Pd5Ag (Cmmm)
functional: DFT-r2SCAN
C$_{abs}$/V of a small sphere in water (400–700 nm): 18 μm²/μm³
C$_{abs}$/V of a small sphere in water (700–1350 nm): 3.6 μm²/μm³

Cu$_{5}$Au$_{4}$Zn$_{2}$ (P2/m)
functional: DFT-r2SCAN
⟨q$_{Bader}$⟩(Cu): 0.21 e
⟨q$_{Bader}$⟩(Au): -0.49 e
⟨q$_{Bader}$⟩(Zn): 0.45 e

Ca$_{2}$Au$_{6}$Si$_{3}$ (P$\bar{6}$2m)
functional: DFT-r2SCAN
average volume per atom: 19.7 Å³ per atom

CaMgIr (Pnma)
functional: DFT-r2SCAN
unscreened Drude plasma energy: 3.45 eV
smallest eigenvalue of the unscreened plasma frequency tensor: 3.26 eV
lowest-energy plasmon: 8.33 eV
−Re(ε)/Im(ε) at a wavelength of 633 nm: 0.05
solar absorptance α$_{s}$ (opaque): 43 %
fraction of daylight transmitted by a 10-nm-thick film: 27 %

ScPd6Al5 (Cmmm)
functional: DFT-r2SCAN
free-carrier plasma frequency: 5.54 eV
rms electron group velocity at E$_{F}$: 7.12 ×10⁵ m/s
interconnect figure of merit ρλ: 11.8 ×10⁻¹⁶ Ω m²
minimum plasma energy ħω_p: 5.17 eV
highest plasma frequency ω$_{p}$ in any direction: 6.17 eV
figure of merit ρλ along the optimal transport axis: 9.99 ×10⁻¹⁶ Ω m²

Co$_{4}$Ni$_{15}$Al (P4/mmm)
functional: DFT-r2SCAN
spontaneous magnetization: 0.98 T
spin polarization at E$_{F}$: -69 %

CsMnIn$_{2}$Br$_{5}$ (I4/mcm)
functional: DFT-HSE06
calculated electronic band gap: 3.12 eV

thallium cadmium chloride (Pnma)
functional: r2SCAN+rVV10 shifted to the HSE06 gap
refractive index along the a axis at 589 nm: 2.06
b-axis refractive index at 589 nm: 2.07
real part of the refractive index for E ∥ c at 589 nm: 2.06

Pd2AsO6 (P42/mnm)
functional: DFT-r2SCAN
wavelength at the reflectance minimum: 610 nm
dip reflectivity R$_{dip}$: 22 %

Ba$_{2}$CuGa (R3m)
functional: r2SCAN+rVV10
nearest-neighbour bond length d(Cu–Ga): 2.59 angstrom
nearest-neighbour bond length d(Ba–Cu): 3.35 angstrom
nearest-neighbour bond length d(Ba–Ga): 3.35 angstrom

YScAg$_{2}$ (P4/mmm)
functional: DFT-r2SCAN
C$_{abs}$/V of a small sphere in water (400–700 nm): 29 μm²/μm³
C$_{abs}$/V of a small sphere in water (700–1350 nm): 9.1 μm²/μm³

KPtPaS$_{3}$ (Cmcm)
functional: DFT-r2SCAN
electron mass parallel to the a-axis: 3.8 m0

Ti$_{6}$PdGe (Pm$\bar{3}$)
functional: DFT-r2SCAN
average volume per atom: 16.0 Å³ per atom

FeRh$_{4}$Zn$_{2}$Ga (P4/mmm)
functional: DFT-r2SCAN
formation energy: -0.53 eV/atom

silver hexachlororhenate (R$\bar{3}$)
functional: r2SCAN+rVV10
main component V$_{zz}$ of the EFG tensor at Ag: 9.32 ×10²¹ V/m²
η of the EFG at Ag: 0.05
main component V$_{zz}$ of the EFG tensor at Re: 0.29 ×10²¹ V/m²
η of the EFG at Re: 0.86
size of the Re NMR quadrupolar coupling C$_{Q}$: 13.8 MHz
highest-frequency Re NQR line: 3.73 MHz

ordered CaI$_{1.5}$Br$_{0.5}$ (P$\bar{3}$m1)
functional: r2SCAN+rVV10
m$_{e}$*: 0.94 m0

ordered Mg$_{0.25}$Zn$_{0.75}$Se (I$\bar{4}$2m)
functional: DFT-r2SCAN
B/G: 2.37
longitudinal sound velocity v$_{L}$: 4.49 km/s
transverse speed of sound: 2.33 km/s
average sound velocity: 2.61 km/s
Debye temperature: 271 K
theoretical minimum κ$_{L}$: 0.62 W m⁻¹ K⁻¹

Np$_{2}$ClF$_{6}$ (Immm)
functional: r2SCAN+U
L*: 33
a* coordinate in CIELAB color space: -1
CIELAB yellow-blue coordinate b*: -1
C*: 1

Ag$_{2}$MgInTe$_{4}$ (I$\bar{4}$)
functional: r2SCAN+rVV10
ρ × λ (worst axis): 31.6 ×10⁻¹⁶ Ω m²

Ba$_{6}$Rh$_{2}$Au (P$\bar{3}$1m)
functional: DFT-r2SCAN
main component V$_{zz}$ of the EFG tensor at Ba: -5.56 ×10²¹ V/m²
η of the EFG at Ba: 0.76
size of the Ba NMR quadrupolar coupling C$_{Q}$: 31.7 MHz
highest-frequency Ba NQR line: 17.3 MHz
main component V$_{zz}$ of the EFG tensor at Rh: -1.63 ×10²¹ V/m²
η of the EFG at Rh: 0.00

BaCu$_{3}$Zn$_{2}$ (P6/mmm)
functional: DFT-r2SCAN
ρ × λ (worst axis): 16.7 ×10⁻¹⁶ Ω m²

CaYAgTe$_{2}$Se (Cmcm)
functional: r2SCAN+rVV10
average volume per atom: 27.2 Å³ per atom

La$_{3}$Ce$_{2}$NpN$_{6}$ (C2/m)
functional: DFT-r2SCAN
magnetic moment: 0.00 Bohr magnetons per atom

Sc$_{5}$NiIn$_{4}$ (P4/mmm)
functional: DFT-r2SCAN
In 5p electron count per atom (filled states): 2.5
band center ε_5p − E$_{F}$ of occupied In states: -2.57 eV